SbSeCl [R-3m], Sn_{Sb}, 1 in 8 by r²SCAN+D3(BJ) → lattice constant a 4.007 Å, lattice constant c 36.57 Å, mean distance from the doped site to its 6 nearest neighbours 2.744 Å, change in volume per atom 0.320 %
Ag5Cu3 [P4mm] by r²SCAN → lattice constant a 2.881 Å, lattice constant c 14.57 Å
wurtsalt ZnZrN2 [P3m1] by HSE06 → lattice constant a 3.271 Å, lattice constant c 5.285 Å
YMoN3 [Pmc2_1] by HSE06 → lattice constant a 3.525 Å, lattice constant b 5.932 Å, lattice constant c 6.156 Å, density 5.854 g/cm³, mean distance to the nearest neighbour 1.918 Å, shortest distance between two atoms 1.763 Å
hexagonal WC [P-6m2], Mg substituting for W, 4.17% Mg by r²SCAN → lattice constant a 2.920 Å, lattice constant c 2.830 Å, mean distance from the doped site to its 6 nearest neighbours 2.294 Å, change in volume per atom 0.366 %
GdNbO4 [I4_1/amd] by PBEsol → lattice constant a 7.309 Å, lattice constant c 6.647 Å, density 5.876 g/cm³, mean distance to the nearest neighbour 1.920 Å, mean distance from Gd to its 8 nearest neighbours 2.421 Å
15R-SiC [R3m], Nb_{Si} (site 2 of 5), 1 in 20 by r²SCAN → lattice constant a 3.101 Å, lattice constant c 38.02 Å, mean distance from the doped site to its 4 nearest neighbours 2.049 Å, change in volume per atom 2.169 %
NdAgSn [P63mc] by PBEsol → lattice constant a 4.742 Å, lattice constant c 7.562 Å, density 8.363 g/cm³, mean distance to the nearest neighbour 2.912 Å, shortest distance between two atoms 2.800 Å